First-principles data

* trigonal Bi3Te2Se (P-3m1): r²SCAN+rVV10 states at the Fermi level 0.037 per eV per atom
* monoclinic TiV6Mo3 (P21/m): r2SCAN states at the Fermi level 1.03 per eV per atom
* Ca3Pd4Sn2 (C2/m): r2SCAN states at the Fermi level 0.39 per eV per atom
* VRhZn (P4/nmm): r2SCAN states at the Fermi level 0.47 per eV per atom
* tetragonal La2Ir4GaP3 (P-4m2): r2SCAN states at the Fermi level 0.55 per eV per atom
* orthorhombic Ba2MnGaTe5 (Cmc21): r²SCAN+rVV10 states at the Fermi level 0.21 per eV per atom
* Pd15P2 (R-3): r2SCAN states at the Fermi level 0.35 per eV per atom
* Hf2FeAl3 (R-3m): r2SCAN states at the Fermi level 0.65 per eV per atom
* tetragonal Y2MgIr4Ge3 (P-4m2): r2SCAN states at the Fermi level 0.50 per eV per atom
* La2MgGa3Al4 (P-4m2): r2SCAN states at the Fermi level 0.58 per eV per atom
* BaTb2Mn2O7 (C2/m): r²SCAN+U states at the Fermi level 0.087 per eV per atom
* orthorhombic LuNiO3 (Imma): r²SCAN+U states at the Fermi level 0.10 per eV per atom